We ran ωB97M-V/SMD//B3LYP-D4 on the second transition state in the aqueous cleavage of the Si-H bond of SiH(OH)2-H by water (3 further explicit waters, in pure water, associative path; at this point: Si-H breaks and H transfer) and found that its Wiberg index of the scissile Si–H bond to the leaving group is 0.40, its charge of the central Si in Knizia's intrinsic atomic orbital scheme is 1.53 e and its IAO-derived partial atomic charge on the H being displaced is -0.28 e.

We ran ωB97M-V/SMD//B3LYP-D4 on the second intermediate in the aqueous oxidation of the Si-H bond of SiH(OH)2-H by peracetic acid (3 further explicit waters, etchant at 1 mol/L, multistep oxidation; at this point: adduct) and found that its Wiberg index of the scissile Si–H bond to the leaving group is 0.84, its charge of the central Si in Knizia's intrinsic atomic orbital scheme is 1.35 e and its IAO-derived partial atomic charge on the H being displaced is -0.25 e.

When the intermediate in the aqueous cleavage of the Si-H bond of SiH(GeH3)2-H (a cluster model of SiGe) by HF2⁻ with NH4⁺ (3 further explicit waters, etchant at 1 mol/L, its parts already together, associative path; at this point: adduct) is calculated with ωB97M-V/SMD//B3LYP-D4, the Wiberg index of the scissile Si–H bond to the leaving group is 0.90, the charge of the central Si in Knizia's intrinsic atomic orbital scheme is 0.61 e, the IAO-derived partial atomic charge on the H being displaced is -0.18 e and the Wiberg bond index of the newly formed Si–F bond is 0.31.

When the first transition state in the aqueous cleavage of the Si-H bond of SiH(GeH3)(OH)-H (a cluster model of SiGe) by water (3 further explicit waters, in pure water, associative path; at this point: Si-O forms and 2 H transfers) is calculated with ωB97M-V/SMD//B3LYP-D4, the Wiberg index of the scissile Si–H bond to the leaving group is 0.86, the charge of the central Si in Knizia's intrinsic atomic orbital scheme is 1.09 e, the IAO-derived partial atomic charge on the H being displaced is -0.20 e and the forming-bond Si–O Wiberg index is 0.50.

When the first transition state in the aqueous cleavage of the Si-H bond of Si(SiH3)(OH)2-H (a cluster model of silicon) by F⁻ with NH4⁺ (3 further explicit waters, etchant at 1 mol/L, its parts already together, associative path; at this point: Si-F forms) is calculated with ωB97M-V/SMD//B3LYP-D4, the Wiberg index of the scissile Si–H bond to the leaving group is 0.86, the charge of the central Si in Knizia's intrinsic atomic orbital scheme is 1.24 e, the IAO-derived partial atomic charge on the H being displaced is -0.20 e and the forming-bond Si–F Wiberg index is 0.15.

We ran ωB97M-V/SMD//B3LYP-D4 on the intermediate in the aqueous oxidation of the Si-H bond of SiH(GeH3)(OH)-H (a cluster model of SiGe) by HO2⁻ (3 further explicit waters, etchant at 1 mol/L, multistep oxidation; at this point: adduct) and found that its Wiberg index of the scissile Si–H bond to the leaving group is 0.88, its charge of the central Si in Knizia's intrinsic atomic orbital scheme is 0.93 e and its IAO-derived partial atomic charge on the H being displaced is -0.21 e.

We ran ωB97M-V/SMD//B3LYP-D4 on the fifth transition state in the aqueous cleavage of the Si-H bond of SiF3-H by HF2⁻ with NH4⁺ (3 further explicit waters, etchant at 1 mol/L, its parts already together, associative path; at this point: Si-H breaks and H transfer) and found that its Wiberg index of the scissile Si–H bond to the leaving group is 0.33, its charge of the central Si in Knizia's intrinsic atomic orbital scheme is 1.95 e and its IAO-derived partial atomic charge on the H being displaced is -0.23 e.